DFT results

With r2SCAN+rVV10, we obtain for the reaction Ru(tmm)(CO)3 → Ru(tmm)(CO)2* + CO (Ru(tmm)(CO)3 = tricarbonyl(trimethylenemethane)ruthenium) at a full inhibitor layer of (dimethylamino)trimethylsilane (bound by SiMe3(NMe2) + H* → SiC3H9* + C2H7N; 2.8 per nm²), less one molecule per cell, on amorphous SiO2 film surface with an areal OH density of 4.1/nm² (surface cell area 1.45 nm²) (remark: one patch of a glass that a learned potential made; the slab has a lower form) a Bader partial charge on the reacting O atom in the transition-state structure of -1.46 e, a Bader partial charge on the reacting Ru atom in the transition-state structure of 0.87 e and a Bader partial charge on the reacting C atom in the transition-state structure of 1.15 e.

With r2SCAN+rVV10, we obtain for the reaction Ru(chd)(CO)3 → Ru(chd)(CO)2* + CO (neutral ligand's displacement; chd = 1,3-cyclohexadiene) on (0001)-oriented α-Al2O3 with a hydroxylated surface, 15.3 bridge-bonded OH per nm² (1.37 nm² supercell) (remark: the saddle may be that of another motion) a q_Bader of the reacting O atom at the TS of -1.44 e, a q_Bader of the reacting Ru atom at the TS of 0.79 e and a q_Bader of the reacting C atom at the TS of 1.16 e.

Calculations on the reaction O-[C6H11]* + Ru(EtCp)2 → O-Ru(EtCp)* + [C6H11]EtCp (Ru(EtCp)2 = bis(ethylcyclopentadienyl)ruthenium) at a full inhibitor layer of 3-hexyne (bound by hexyne + H* → C6H11*; 2.5 per nm²), less one molecule per cell, on amorphous HfO2 film surface with an areal OH density of 6.7/nm² (surface cell area 1.19 nm²) with r2SCAN+rVV10 (remark: one patch of a glass that a learned potential made) yield a Bader partial charge on the reacting O atom in the transition-state structure of -1.21 e and a Bader partial charge on the reacting Ru atom in the transition-state structure of 0.78 e.

Calculations on the reaction [C4H7O]* + Ru(tmm)(CO)3 → [C4H7O]Ru(tmm)(CO)2* + CO (Ru(tmm)(CO)3 = tricarbonyl(trimethylenemethane)ruthenium) at a full inhibitor layer of butanal (bound by butanal → C4H7O* + H*; 3.8 per nm²), less one molecule per cell, on clean TiSi2(001) with the C54 structure (surface cell area 1.57 nm²) with r2SCAN+rVV10 (remark: a spectator ligand has slipped on or left its metal; the slab has a lower form) yield a Bader partial charge on the reacting O atom in the transition-state structure of -1.09 e, a Bader partial charge on the reacting Ru atom in the transition-state structure of 0.98 e and a Bader partial charge on the reacting C atom in the transition-state structure of -1.14 e.

Calculations on the reaction HfCl3* → HfCl2* + Cl* (further dissociation; following HfCl4 → HfCl3* + Cl*; the grafted Hf is bonded to two O of the surface) on bare monoclinic ZrO2(-111) (1.33 nm² cell) with r2SCAN+rVV10 yield a q_Bader of the reacting O atom at the TS of -1.36 e, a q_Bader of the reacting Zr atom at the TS of 2.62 e, a q_Bader of the reacting Hf atom at the TS of 2.50 e and a q_Bader of the reacting Cl atom at the TS of -0.73 e.

Calculations on the reaction O-H* + SnBr4 → O-SnBr3* + HBr (first ligand exchange) on hydroxylated wz-ZnO(0001) with 5.6 bridging OH per nm² (1.08 nm² supercell) with r2SCAN+rVV10 (remark: the polar slab has an unscreened field; the saddle covers only a later part of the step; the saddle may be that of another motion) yield a q_Bader of the reacting O atom at the TS of -1.20 e, a q_Bader of the reacting H atom at the TS of 0.17 e, a q_Bader of the reacting Sn atom at the TS of 1.90 e and a q_Bader of the reacting Br atom at the TS of -0.17 e.

With r2SCAN+rVV10, we obtain for the reaction RuO4 → RuO3* + O* at a full inhibitor layer of acetylacetone (enol) (bound by Hacac → C5H7O2* + ½ H2; 2.5 per nm²), less one molecule per cell, on bare ruthenium(0001) (surface cell area 1.57 nm²) a Bader partial charge on the reacting O atom in the transition-state structure of -0.97 e.

Calculations on the reaction O-[C4H13NSi]* + HfCl4 → O-HfCl3* + [C4H13NSi]Cl at a full inhibitor layer of bis(dimethylamino)dimethylsilane (bound by SiMe2(NMe2)2 + 2 H* → SiC4H13N* + C2H7N; 2.0 per nm²), less one molecule per cell, on native oxide of tungsten, modeled as amorphous WO3 with 4.1 OH per nm² (surface cell area 1.46 nm²) with r2SCAN+rVV10 (remark: one patch of a glass that a learned potential made) yield a Bader partial charge on the reacting O atom in the transition-state structure of -1.25 e, a Bader partial charge on the reacting Si atom in the transition-state structure of 2.95 e, a Bader partial charge on the reacting Hf atom in the transition-state structure of 2.56 e and a Bader partial charge on the reacting Cl atom in the transition-state structure of -0.72 e.